First-principles data

Calculations on gaseous LaCl3(thf) (name: trichloro(tetrahydrofuran)lanthanum) with ωB97X-D3(BJ) yield a Hirshfeld charge on La of 0.74 e, a per-atom Cl Hirshfeld charge of -0.35 e and a summed Hirshfeld atomic charges of the THF ligand of 0.32 e. With ωB97X-D3(BJ), we obtain for gaseous LaCl3(py)⁺ (doublet, cation of: trichloro(pyridine)lanthanum) a Hirshfeld charge on La of 0.96 e, a minimum Hirshfeld atomic charge q(Cl) of -0.27 e, a most positive Hirshfeld charge on a single Cl atom of -0.05 e, a Hirshfeld group charge of pyridine of 0.42 e, a Hirshfeld spin on La of 0.01 and a lowest Hirshfeld spin population among the chlorine atoms of 0.00.